crystal, symmetry, method, result
TaNi, "P21/m, #11", r2SCAN, V/N 14 Å³ per atom
Mg2CuAl, "Amm2, #38", vdW-DF3-opt2, density of electronic states g(E) within roughly 0.2 eV on either side of the Fermi level 0.329 states/eV per atom; mean magnitude of the group velocity on the Fermi surface 8.878 10⁵ m/s